{"formula": "Hf3ZrTi2N6", "sg": "#123", "case": "neutral v_N defect (next to 2 Hf and 4 Ti), 48-atom cell, from the pure elements", "xc": "rMS-RPBEl", "remark": "doubtful: it includes the strain energy of another functional's geometry", "defect formation enthalpy ΔHf [eV]": 2.49}
{"formula": "Ga5N4P", "sg": "#160", "case": "neutral Ga_i defect, 30-atom cell, from the pure elements", "xc": "LDA", "remark": "doubtful: it includes the strain energy of another functional's geometry", "defect formation enthalpy ΔHf [eV]": 3.75}
{"formula": "Sr4SbBr5", "sg": "C2/m", "case": "neutral Sr vacancy (next to 4 Br and 2 Sb), 30-atom cell, from the pure elements", "xc": "PBEsol", "defect formation enthalpy ΔHf [eV]": 3.75}
{"formula": "Sc4TiAs5", "sg": "#87", "case": "neutral v_As defect (next to 5 Sc and 1 Ti), 40-atom cell, from the pure elements", "xc": "LDA", "remark": "doubtful: it includes the strain energy of another functional's geometry", "defect formation enthalpy ΔHf [eV]": 3.52}